Computed values

DFT (PBEsol) predicts that the (10-10) face of KTlCl₂ in P-3m1, no. 164 (3.7 Å thin film) has an average nearest-neighbor distance ⟨dNN⟩ of 2.980 Å, a slab thickness d between the centres of the outermost atoms of 1.584 Å and a minimum interatomic distance of 2.969 Å. revPBE gives Cu at a substitutional site (Cu_Ir) in fcc iridium (substitution level 1/27) a density of states within about 0.4 eV of the Fermi energy of 0.963 states/eV per atom.